Crystal; System; Functional; Remark; Isotropic hyperfine coupling A_iso of the ⁷³Ge nucleus [MHz]; ⁷³Ge anisotropic hf coupling A_aniso (A∥ = A_iso + 2A_aniso) [MHz]
diamond-cubic germanium; O-S pair (Oᵢ–S_Ge), at the measured lattice, charge +1, spin 1/2, about C1 symmetry, nucleus: Ge with 4 Ge at 2.43 to 2.45 Å, 2.43 Å from the atom with the most spin; r2SCAN on HSE06 geometries; "rough, as it's sensitive to the k-mesh; the isotropic part lacks core polarization"; -9.26; -1.40